Computed values

## cubic K$_{2}$NaIrH$_{6}$ (potassium sodium iridium hydride) in Fm$\bar{3}$m
PBEsol results
bulk modulus B: 32 GPa

## ZnS in C222
PET-MAD-S 1.6+D3(BJ) (machine-learned potential) results
bulk modulus B: 91 GPa
experimental value: ZnS (phase not stated): bulk modulus 77.6 GPa

## Mg4NiPtS8 in C2/m
MACE-MPA-0 (machine-learned potential) results
bulk modulus B: 57 GPa

## IrRh2Ni2Al5 in P4/mmm
PBEsol results
bulk modulus B: 203 GPa

## orthorhombic Al$_{8}$N$_{2}$P$_{4}$SbAs in Fmm2
PET-OMAD-S (machine-learned potential) results
bulk modulus B: 90 GPa

## CaNb2Pt2 in Fmmm
PBEsol results
bulk modulus B: 128 GPa

## In3GaPSb3 in Cm
PBEsol results
bulk modulus B: 49 GPa

## monoclinic CsC$_{2}$N$_{5}$ in C2/c
PBEsol results
bulk modulus B: 12 GPa

## monoclinic Sr$_{2}$V$_{2}$O$_{7}$ (strontium vanadium oxide) in C2/m
PBEsol results
bulk modulus B: 64 GPa

## tetragonal Ag$_{4}$CuAuV$_{2}$Te$_{8}$ in I$\bar{4}$m2
PET-OMat-S (machine-learned potential) results
bulk modulus B: 21 GPa

## Ba3La3AsP2Se3 in Cm
PBEsol results
bulk modulus B: 54 GPa

## monoclinic Ag$_{2}$In$_{2}$GeO$_{6}$ in C2/m
MACE-MPA-0 (machine-learned potential) results
bulk modulus B: 82 GPa

## BaMgY2O5 in Immm
PBEsol results
bulk modulus B: 137 GPa

## rhombohedral intermetallic Co$_{3}$Ni$_{3}$Cu in R3m
EAM (force field) results
bulk modulus B: 169 GPa

## AgIn8 in I4/mmm
PET-MAD-S 1.6 (machine-learned potential) results
bulk modulus B: 45 GPa

## NaLi2Lu3Rh3Sb3 in Imm2
r2SCAN results
bulk modulus B: 105 GPa

## cubic intermetallic Mo$_{3}$Cu in Pm$\bar{3}$n
PBEsol results
bulk modulus B: 259 GPa

## Al3BAs2P2 in Cm
r2SCAN results
bulk modulus B: 93 GPa

## monoclinic Ba$_{4}$Cu$_{8}$TeSe$_{7}$ in Pm
MACE-MPA-0 (machine-learned potential) results
bulk modulus B: 51 GPa

## orthorhombic Mg$_{3}$NiO$_{4}$ (magnesium nickel oxide) in Cmmm
r2SCAN results
bulk modulus B: 178 GPa

## hexagonal Ti$_{3}$Ir$_{2}$NiSi$_{3}$ (titanium iridium nickel silicide) in P$\bar{6}$2m
r2SCAN results
bulk modulus B: 209 GPa

## Ni3Sn2 in R-3m
SevenNet-l3i5 (machine-learned potential) results
bulk modulus B: 117 GPa

## tetragonal intermetallic Co$_{2}$Ni$_{5}$Ir in I4/mmm
PET-OMat-S (machine-learned potential) results
bulk modulus B: 193 GPa

## tetragonal YSiGeTaO$_{8}$ in I$\bar{4}$m2
MACE-MPA-0 (machine-learned potential) results
bulk modulus B: 179 GPa